amorphous Si3N4 bearing 4.3 NH2 groups and 4.3 NH groups per square nanometer, C atom (in C2H4; bonded to 2 H and C, and to N of the surface) of reacted C2H4 (inserted into a surface Si-N bond), surface coverage 0.86 nm⁻² by PBEsol ΔSCF on r2SCAN+rVV10 geometries (remark: its lab check passed, but had no case like this; one small patch, and a learned potential made the glass; the surface is metastable, as it has a lower form; other products may be lower) => C 1s XPS peak position on a binding-energy scale zeroed at the adsorbate-free surface's vacuum level and calibrated with one measured line 289.03 eV
amorphous In-Ga-Zn-O (In:Ga:Zn = 2:3:1), Ga atom (bonded to 5 O at 1.87 to 2.17 Å), defect-free, melt-quenched sample 2 by r2SCAN (remark: such values missed their lab check; a learned potential made the glass) => C_Q (e²qQ/h) of ⁷¹Ga 19.0 MHz, EFG asymmetry parameter η 0.31
aqueous half-reaction [Cu(C3H4N2)2(H2O)4]²⁺ + e⁻ ⇌ [Cu(C3H4N2)2]⁺ + 4 H2O, ligand, in any protonation state: imidazole by ωB97M-V/C-PCM//B3LYP-D4 with no outer waters and a literature proton hydration energy (remark: the same calculation in ωB97M-V/SMD missed its lab check) => E⁰ vs. standard hydrogen electrode 1.02 V
O-site F dopant in a-InGaZnO4, O site originally coordinated by Ga (1.83 Å) and two Zn (1.93 and 1.96 Å) by DD-PBE0 (remark: a learned potential made the glass; not checked against measurements; one site in one model; the ion has left its site, so it's more like an interstitial near a neutral vacancy) => transition level (1+/1-) below Ec -0.37 eV
arsenic-doped germanium (Fd-3m) with a substitutional dopant concentration of 3.4×10²⁰ cm⁻³ (0.781 at.%), periodic neutral impurities, r2SCAN lattice of the undoped host, spin-orbit coupling neglected, conduction band minimum taken at the L point by LAK on r2SCAN geometries (remark: not checked against measurements; the Fermi level is uncertain; the sampled k-points may miss some valleys) => εF − εc 0.274 eV
rutile TiO2 with 2 Nd for Ti and 1 O vacancy in 16 formula units, lowest arrangement found, stress-free, space group P1, the ideal rutile cell's axes a ≤ b, single domain at 0 K and fixed strain by r2SCAN+rVV10 with PBEsol's Born charges and ε∞ (remark: this method missed its lab check; the rutile cell is partly reconstructed; the rutile cell can't hold a distortion that may lower it; the cell is polar, so this may be a frozen ferroelectric's response; undoped rutile TiO2 comes out much too soft) => min. principal dielectric constant (static) 35.8, intermediate principal component of the diagonalized static dielectric tensor 63.7, static relative permittivity εr (maximum principal value) 104
CF2 adsorbate on a bare hexagonal La2O3(0001) slab, non-dissociative adsorption, θ = 0.83 nm⁻² by HSE06-D3//r2SCAN+rVV10 (remark: not checked against measurements; at best metastable, as a reacted form is lower in r2SCAN+rVV10) => adsorption energy, defined as E(adsorbate/surface) − E(surface) − E(free adsorbate) -2.02 eV
unimolecular decomposition of BBr⁻ to B and Br⁻ in vacuum by ωB97M-V//ωB97X-D3(BJ) (remark: not checked against measurements) => dissociation energy (T = 0 K) 1.28 eV
an isolated pair of neutral Be and Tl atoms, lowest electronic state found, the interaction energy over the bare nuclei's repulsion by scalar-relativistic r2SCAN (remark: not checked against measurements; lacks spin-orbit coupling, which matters here) => interatomic screening function at 2.2 Å separation -0.000222, interatomic screening function at 2.4 Å separation -0.000374
clean GaN(10-10), surface Ga atom (bonded to 3 N, and to Br of the adsorbate; 0.1 Å above the adsorbate-free surface's top heavy atom) beside reacted HBr (split into Br (on Ga) and H (on N)), surface coverage 1.01 nm⁻² by PBEsol ΔSCF on r2SCAN+rVV10 geometries (remark: its lab check passed, but had no case like this; its calibration, in a metal, may not carry over; other products may be lower) => Ga 2p3/2 XPS peak position on a binding-energy scale zeroed at the adsorbate-free surface's vacuum level and calibrated with one measured line 1122.04 eV
transfer of one (CH3)3CN ligand from adsorbed W((CH3)3CN)2 to the W(110) surface (leaving adsorbed W((CH3)3CN)) by r2SCAN+rVV10//rev-vdW-DF2 (remark: the same calculation in rev-vdW-DF2 missed its lab check; no saddle, and the path may rise further) => energy of the highest point on the proposed path relative to the adsorbed reactant 0.75 eV
AlN (#186), ordered alloy with gallium at a site fraction x = 1/4 on the aluminum sublattice, wurtzite, charge-neutral Al3GaN4 cell, space group P3m1, Ga occupying entire (0001) planes, (10-10)[-12-10] shear with all other stress components relaxed by r2SCAN => E_strain at shear strain γ = 1.4% 0.9 meV atom⁻¹, E_strain at shear strain γ = 3.5% 5.3 meV atom⁻¹, E_strain at shear strain γ = 7% 20.9 meV atom⁻¹, E_strain at shear strain γ = 10.5% 45.9 meV atom⁻¹, E_strain at shear strain γ = 14% 79.3 meV atom⁻¹, E_strain at shear strain γ = 17.5% 119.5 meV atom⁻¹
β-brass (CuZn) (Pm-3m) by PBEsol + Boltzmann transport (remark: the same calculation in r2SCAN missed its lab check) => phonon-limited electrical resistivity at 295 K 4.16 μΩ·cm, phonon-limited electrical resistivity at 373 K 5.32 μΩ·cm, phonon-limited electrical resistivity at 673 K 9.72 μΩ·cm
gaseous Ta(OEt)2⁻, triplet, anion of: diethoxotantalum by PBE0-D3(BJ)//ωB97X-D3(BJ) (remark: the singlet is spin-contaminated, so the true gap is probably about twice this; a ground state's spin is unsure) => singlet energy relative to the triplet (without ZPE) 0.22 eV
gas-phase reaction Mo(NtBu)2(StBu)2 → Mo(NtBu)2(SH)(StBu) + Me2C=CH2 by ωB97M-V => magnitude of the imaginary frequency at the transition state 259 cm⁻¹, dTS(C-H), breaking bond 1.155 Å, dTS(S-C), breaking bond 3.339 Å, interatomic distance between sulfur and hydrogen in the transition state, for the bond that forms 2.212 Å
CH3C(CH2)CHC(CH3)CH2O(ads) → CH3C(CH)CHC(CH3)CH2O(ads) + H(ads) on the Ru(0001) surface by harmonic transition-state theory on optB88-vdW//rev-vdW-DF2 (remark: the same calculation in rev-vdW-DF2 missed its lab check on barriers) => log₁₀ of the forward rate constant kf (s⁻¹) at 200 °C 10.0, log₁₀ of the forward rate constant kf (s⁻¹) at 300 °C 10.6, log₁₀ of the forward rate constant kf (s⁻¹) at 400 °C 11.1, log10 of the backward rate constant in site⁻¹ s⁻¹ at 300 °C and unit coverages 5.6
F-terminated amorphous HfO2 (6.7 F nm⁻²), reaction F* + aniline → NHPh* + HF, 1.19 nm² surface unit cell, gas-phase pressure of 10 Pa by transition-state theory on ωB97M-V//r2SCAN+rVV10 (remark: not checked against measurements; one patch of a glass that a learned potential made; the slab has a lower form) => activation energy from the local Arrhenius slope for gaseous product desorption at 250 °C 1.06 eV, log10 of the rate coefficient for desorption of the gaseous product in s⁻¹ at 250 °C 5.8
a shorted capacitor of tetragonal (P4mm) BaTiO3 (001) between SrO-ended SrRuO3(001) electrodes, 17 cation planes thick, ending in TiO2, cubic perovskite SrRuO3 strained to fit the film, abrupt single-domain model, with Zr in place of all the outermost cations at its top interface, polarized toward the top interface by TASK on r2SCAN+rVV10 geometries (remark: not checked against measurements) => out-of-plane electric field in the film (negative when opposite to the polarization) -1.9 MV/cm
Nb4N3 (I4/mmm), interstitial Co by RPBE on r2SCAN geometries (remark: not checked against measurements) => dissolution energy of Co, referenced to bulk Co 2.38 eV
decomposition of adsorbed cyclic CH(SiCl3)CHCHCHCH to adsorbed cyclopentadienyl and adsorbed SiCl3 on the silicon-terminated (011) surface of PtSi (axes ordered b < a < c) by rev-vdW-DF2 (remark: this method missed its lab check; only an estimate, as no saddle converged) => activation energy (Ea) relative to the adsorbed reactant state 2.12 eV, transition-state energy relative to the gas-phase reactant -0.03 eV
Ir (#225), close-packed B-type step (triangular microfacet) on the (111) surface, one atomic layer in height, derived from (221) without reconstruction, steps separated by terraces of width 7.8 Å by r2SCAN+rVV10 on rescaled PBEsol geometries (remark: this method missed its lab check) => E_step per period along the step 655 meV, step line energy 240.6 meV/Å
short-circuited Pt(111)/wurtzite Al0.67Sc0.33N(0001)/Pt(111) capacitor, 8 cation planes thick, ordered alloy with zigzag chains of the rarer cation, fcc Pt strained to fit the film, abrupt single-domain model, with Al in place of all the outermost cations at its top interface, at the bottom electrode by RPBE on r2SCAN+rVV10 geometries (remark: the same calculation in r2SCAN+rVV10 missed its lab check; includes any change in the interface's bonding) => n-type SBH difference between polarization states (away from minus toward the electrode) -0.41 eV
gaseous Sn(allyl)2, name: bis(allyl)tin by binary-encounter-Bethe (BEB) theory on Hartree-Fock orbitals with an ωB97M-V threshold (remark: not checked against measurements) => peak electron-impact TICS 19.4 Å², electron ionization (EI) cross-section peak energy 66 eV
single gas-phase pair of neutral Sr and Hf atoms, most stable electronic state found, E = 0 for the dissociated atoms by scalar-relativistic r2SCAN (remark: not checked against measurements; lacks spin-orbit coupling, which matters here) => pair interaction energy at an interatomic distance of 1.8 Å 8.689 eV, pair interaction energy at an interatomic distance of 2 Å 3.829 eV, pair interaction energy at an interatomic distance of 2.2 Å 1.567 eV, pair interaction energy at an interatomic distance of 2.4 Å 0.508 eV, pair interaction energy at an interatomic distance of 2.6 Å -0.067 eV, pair interaction energy at an interatomic distance of 2.8 Å -0.412 eV